Calculated properties

Within r2SCAN+U ΔSCF, AlN3SiSr (Pmc2_1) is found to have a Stokes shift of Ce³⁺ of 0.42 eV. Within PBEsol ΔSCF, BO3Y (Cmcm) is found to have a Stokes shift of Ce³⁺ of 0.12 eV. Within r2SCAN+U ΔSCF, Cl5LaTl2 (Pnma) is found to have a Stokes shift of Ce³⁺ of 0.14 eV.